When MgHgSi2P4 [I-4] is calculated with MN15-L, the CBM effective mass is 0.48 m0.
We ran BLYP on Li2GeSe3 [No. 44] and found that its E_f is -0.9 eV per atom.
We ran SCAN on TaMoCo6 [P-6m2] and found that its density of electronic states g(E) within roughly 0.2 eV on either side of the Fermi level is 0.907 states/eV per atom.
We ran GFN1-xTB (tight binding) on Sn2GeSi5 [No. 35] and found that its K0 is 71 GPa.
When Ag3AuTeSe [No. 146] (under biaxial strain of +1.6% in the (0001) plane) is calculated with revTPSS, the strain energy is 3.136 meV per atom and the avg. in-plane stress (+ = tension) is 1.381 GPa.
When Nb2NiSi2 [No. 71] is calculated with PBEsol, the lowest Γ-point phonon frequency excluding acoustic modes (imaginary reported as negative) is 122.2 cm^-1, the electron-phonon coupling constant λ is 0.179 and the electronic mean free path at T = 300 K is 11.40 nm.
When SrLa3Al8 [No. 156] is calculated with r2SCAN, the E_f is -0.5 eV per atom.
When TaZrS3Te [P3m1] is calculated with optB86b-vdW, the E_f is -1.1 eV per atom.
We ran r2SCAN on NbNi2Ag [No. 123] and found that its mass density is 9.451 g/cm3, its avg. NN distance rNN is 2.655 Å, its cell parameter a is 2.788 Å, its unit-cell edge length c is 7.193 Å and its ⟨d⟩ from the Nb site to its 12 NNs is 2.690 Å.
When Y4NS3 [I4/mmm] is calculated with HSE12s, the calculated VBM–CBM gap is 0.0 eV.
We ran B3LYP+SOC on ZnTl2SiP4 [No. 121] and found that its lowest Γ-point phonon frequency excluding acoustic modes (imaginary reported as negative) is 57.55 cm^-1.
When Gd3CsNa2S6 [No. 12] is calculated with SevenNet-0 (machine-learned potential), the average volume per atom is 27 Å3/atom.